First-principles data

(101)-oriented Pt4IrSc5 surface [P4/mmm], 12.8 Å thick by r2SCAN => electron work function 3.6 eV
delta′-NbN [P63/mmc], As substituting for Nb, 1 in 24 by mBEEF => average DOS within approximately ±0.4 eV of the Fermi level 0.208 states/eV per atom
(010)-oriented Zn2PdLaSi surface [Imm2], 8.6 Å thick by HSE06 (remark: doubtful) => average DOS within approximately ±0.2 eV of the Fermi level 0.402 states/eV per atom
Au3Pd4Ti4 [I4/mmm] by PBEsol => bulk modulus K 180 GPa
Rh5CuAl4 [P4/mmm] by PBEsol (remark: without LO-TO splitting) => ω_max(Γ) 403 cm⁻¹
(100)-oriented Mo2TaSi6 surface [C2/m], 11.8 Å thick by LDA => average DOS within approximately ±0.2 eV of the Fermi level 0.355 states/eV per atom
SnSi3C [Cm], neutral Si vacancy (site 4 of 6), 30-atom cell by r2SCAN (remark: doubtful: the cells may differ in a second way, such as a distortion that only some of them made, so their differences needn't come from the stated change) => average DOS within approximately ±0.4 eV of the Fermi level 0.145 states/eV per atom
Al2S2ClBr [Cm] by DD-r2SCANH => computed largest energy gap near the Fermi level 5.790 eV, computed HOMO-LUMO gap 5.790 eV